DFT results

Crystal  Symmetry  Case  Functional  Remark  Result  experiment
rhombohedral AcTlSe<sub>2</sub>  R-3m, No. 166  (11-20) facet, 4.5 Å film  r2SCAN  -  calculated min. direct gap 2.608 eV  -
Hf3Ti5N8  R-3m  O substituting for N (site 3 of 4), 12.5% O  WC  -  electronic DOS in a window of about ±0.4 eV centered on the Fermi energy 0.409 states/eV per atom  -
monoclinic Ga<sub>2</sub>B<sub>3</sub>N<sub>3</sub>As<sub>2</sub>  Cm, No. 8  -  WC  -  electronic DOS in a window of about ±0.4 eV centered on the Fermi energy 0.154 states/eV per atom  -
cubic Ba<sub>2</sub>MgSeO<sub>6</sub>  Fm-3m, No. 225  -  HSE06  -  effective mass of electrons 0.34 m_0  -
orthorhombic europium(II) hydride (EuH<sub>2</sub>)  Pnma, No. 62  (010) facet, 5.4 Å film  PBEsol+U+SOC  doubtful: it includes the strain energy of another functional's geometry  E<sub>surf</sub> 0.71 J/m2  -
M-yttrium niobate  -  substitutional Si impurity at the Nb site, 1 in 4  TASK  -  total magnetic moment per cell 1 μB; largest on-site spin moment 0.163 μB  -
trigonal MgYAlGe<sub>2</sub>  P3m1, No. 156  substitutional As impurity at the Ge site (next to 1 Al, 3 Mg and 3 Y), 1 in 12  HSE06  doubtful  electronic DOS in a window of about ±0.4 eV centered on the Fermi energy 0.136 states/eV per atom  -
orthorhombic BaSc<sub>2</sub>ZrO<sub>6</sub>  Pmn2<sub>1</sub>, No. 31  substitutional Y impurity at the Ba site, 1 in 4  HSE06  -  calculated largest E<sub>g</sub> near the Fermi energy 4.095 eV; calculated occupied-unoccupied gap 1.442 eV; total magnetic moment per cell 1 μB; largest on-site spin moment 0.287 μB  -
YMn2Al2C  P4/mmm  -  HSE06  doubtful: the cell isn't fully relaxed  electronic DOS in a window of about ±0.4 eV centered on the Fermi energy 0.272 states/eV per atom; spin polarization near E<sub>F</sub> 11.45 %; largest on-site spin moment 2.931 μB  -
TiW2Mn  F-43m  Mo substituting for Mn, 1 in 8  PBEsol  -  substitutional energy 0.12 eV  -
orthorhombic K<sub>2</sub>Au<sub>2</sub>ZrTe<sub>4</sub>  C222, No. 21  -  BLYP  -  formation energy -0.84 eV atom⁻¹  -
Co3PdNi2  P-6m2  neutral Co vacancy (next to 6 Co, 3 Ni and 3 Pd), 54-atom cell  r2SCAN  -  average outward relaxation of the first-neighbor shell around the defect -0.027 angstrom; maximum host-atom displacement 0.041 angstrom  -
monoclinic Zn<sub>2</sub>SiF<sub>8</sub>  C2/m, No. 12  -  PBEsol  -  compression modulus 76 GPa  -
orthorhombic AuCu<sub>4</sub>Sn<sub>3</sub>  Pmm2, No. 25  -  r2SCAN  -  electronic DOS in a window of about ±0.4 eV centered on the Fermi energy 0.396 states/eV per atom  -
hexagonal Pt<sub>2</sub>Sn<sub>3</sub>  P6<sub>3</sub>/mmc, No. 194  -  HSE03+SOC  -  electronic DOS in a window of about ±0.4 eV centered on the Fermi energy 0.275 states/eV per atom  -
Ba2Au3InGa4  P-4m2  neutral Ga-on-Au antisite (4-fold site), 30-atom cell, from the pure elements  LDA  doubtful: it includes the strain energy of another functional's geometry  defect formation energy 0.03 eV  -
stannite Cu<sub>2</sub>CdSnTe<sub>4</sub>  -  substitutional Fe impurity at the Cu site, 12.5% Fe  PBEsol  doubtful: the moment doesn't fit the electron count, so bands are partly filled on this k-mesh  total magnetic moment per cell 3.304 μB; largest on-site spin moment 2.829 μB  -
tetragonal Sc<sub>2</sub>Co<sub>2</sub>GeSi  P4mm, No. 99  -  MACE-MPA-0 (machine-learned potential)  -  compression modulus 103 GPa  -
Mg2CdHgSe4  I-42m  Bi substituting for Se, 1 in 16  DD-r²SCANH  -  calculated largest E<sub>g</sub> near the Fermi energy 0.412 eV; calculated occupied-unoccupied gap 0.000 eV  -
MgSc4Ag  P4/mmm  (101) surface, 12.6 Å film  r²SCAN-L  -  calculated E<sub>gap</sub> 0.00 eV  -
tetragonal AlBN<sub>2</sub>  P-4m2, No. 115  neutral N vacancy (next to 4 B), 32-atom cell, from the pure elements  MACE-MPA-0 (machine-learned potential)  -  defect formation energy 3.66 eV  -
tetragonal Rb<sub>2</sub>PdF<sub>5</sub>  P4/mmm, No. 123  -  PBEsol  -  electronic DOS in a window of about ±0.4 eV centered on the Fermi energy 0.080 states/eV per atom  -
CuAl5  -  (110) film, about 9 Å thick ({111} on the underlying cubic axes), with Ga for the outermost Al  HSEsol  -  WF 4.10 eV  -
HgBi2  P-3m1  (10-10) surface, 11.7 Å film  r²SCAN+D3(BJ)+SOC  -  electronic DOS in a window of about ±0.2 eV centered on the Fermi energy 0.423 states/eV per atom  -
tetragonal Ag<sub>2</sub>ZnCl<sub>4</sub>  I-4, No. 82  substitutional Ga impurity at the Zn site, 1 in 5  r2SCAN  -  substitutional energy 1.74 eV  -
orthorhombic YAlN<sub>2</sub>  Pna2<sub>1</sub>, No. 33  (010) facet, 10.5 Å film  r²SCAN+D3(BJ)-ATM  -  ionization energy 4.02 eV  -
orthorhombic tungsten ditelluride (WTe<sub>2</sub>)  Pnma, No. 62  -  PET-MAD-S 1.6 (machine-learned potential)  doubtful: it includes the strain energy of another functional's geometry  formation energy -0.12 eV atom⁻¹  WTe2 (Pmn21): formation enthalpy = -38 kJ/mol (single crystal, 298.15 K, fluorine combustion calorimetry)
TiW  Cmme  (010) surface, 6.8 Å film  r2SCAN  -  average nearest-neighbor distance 2.657 angstrom; height difference between the highest and lowest nuclei in the film 4.558 angstrom; min. internuclear distance 2.631 angstrom  -
orthorhombic Mg<sub>2</sub>CdZn<sub>2</sub>Se<sub>5</sub>  Imm2, No. 44  substitutional Sb impurity at the Se site (next to 3 Mg and 1 Zn), 10% Sb  LDA  -  calculated largest E<sub>g</sub> near the Fermi energy 0.475 eV; calculated occupied-unoccupied gap 0.000 eV  -
tetragonal TiRh<sub>5</sub>Zn<sub>2</sub>  I4/mmm, No. 139  -  r²SCAN+SOC  -  electronic DOS in a window of about ±0.4 eV centered on the Fermi energy 0.599 states/eV per atom  -
tetragonal Pd<sub>5</sub>CuSe<sub>8</sub>  I-4m2, No. 119  neutral Cu on the Pd site (6-fold site), 28-atom cell, from the pure elements  BEEF-vdW  doubtful: it includes the strain energy of another functional's geometry  defect formation energy 0.52 eV  -
cubic Ta<sub>3</sub>Zn<sub>2</sub>N  P4<sub>1</sub>32, No. 213  (001) facet, 5.2 Å film  PBEsol  -  WF 3.98 eV  -